First-principles data

We ran r2SCAN on La2NiRuO6 (P21/c) and found that its formation energy is -2.5 eV/atom.